Computed values

Task: estimate the r2SCAN on r2SCAN+rVV10 geometries result for one Xe atom in hydrogenated amorphous SiCN with 21 atomic percent hydrogen (simulated as Si46N32C26H28) (most stable site in a single supercell, center 2.35 Å from the nearest unperturbed host atom, shortest guest–host distance d(Xe–H) = 2.54 Å) (remark: not checked against measurements; the glass is a bond-switching model).
Answer: solution energy (relative to the free gas, negative if bound) 0.74 eV

Task: estimate the r2SCAN on r2SCAN+rVV10 geometries result for one Cl2 molecule in amorphous-phase Si4O5N2 (most stable site in a single supercell, center 2.89 Å from the nearest unperturbed host atom, shortest guest–host distance d(Cl–O) = 3.02 Å) (remark: not checked against measurements; a learned potential made the glass; for the intact gas, which may also react with the glass).
Answer: solution energy (relative to the free gas, negative if bound) -0.05 eV

Q: What does r2SCAN+rVV10 give for one triplet O2 molecule in amorphous-phase Si2N2O (lowest-energy solute site in one amorphous cell, centred 2.31 Å from the nearest atom of the solute-free host, minimum solute–host separation r(O–O) = 2.48 Å) (remark: not checked against measurements; a learned potential made the glass; the search can miss sites where the gas takes an electron or reacts)?
A: The solution energy (relative to the free gas, negative if bound) is 0.46 eV and the E_sol(with ZPE) − E_sol(without ZPE) is 0.05 eV.

Q: What does r2SCAN on r2SCAN+rVV10 geometries give for one CO2 molecule in amorphous SiN:H containing 20 at.% hydrogen (modeled as Si44N62H26) (most stable site in a single supercell, center 1.74 Å from the nearest unperturbed host atom, shortest guest–host distance d(O–H) = 1.97 Å) (remark: not checked against measurements; the glass is a bond-switching model; for the intact gas, which may also react with the glass)?
A: The solution energy (relative to the free gas, negative if bound) is 0.78 eV.

Task: estimate the r²SCAN result for Ag on N's site in Mo2N (I41/amd) (rich limits set by the pure elements or spontaneous vacancies, ignoring other compounds) (remark: not checked against measurements; the host's order may not be its lowest; the perfect host can distort, which makes this less sure).
Answer: solution energy of Ag under Mo-rich conditions, relative to bulk Ag 7.31 eV and solution energy of Ag under N-rich conditions, relative to bulk Ag 7.35 eV

Q: What does r2SCAN+rVV10 on r2SCAN geometries give for an interstitial metal atom, Cd, in organosilicate low-k dielectric (SiCOH) with [CH3]/[Si] = 2/3 (q = +2 e, Fermi level in mid-gap, arithmetic mean over the global-minimum sites of the cells) (remark: not checked against measurements; the glass is a bond-switching model)?
A: The formation energy in the Cd-rich limit (bulk Cd reference) is 3.29 eV and the incorporation energy relative to an isolated Cd atom is 1.96 eV.

Q: What does PBEsol on r2SCAN geometries give for an extra Na atom in amorphous TiO2 (charge +1, Fermi level at mid-gap, mean over cells' lowest sites) (remark: not checked against measurements; a learned potential made the glass)?
A: The formation energy in the Na-rich limit (bulk Na reference) is -3.08 eV and the incorporation energy relative to an isolated Na atom is -4.23 eV.

Task: estimate the PBEsol on rescaled r2SCAN geometries result for O at a vacancy trap on the C sublattice of TaC (Fm-3m, #225) (C vacancy creation plus O insertion beside 6 Ta, chemical potentials set by O2 gas and pure carbon) (remark: not checked against measurements).
Answer: E_sol (no ZPE) -2.33 eV and solution energy including r2SCAN zero-point energy -2.32 eV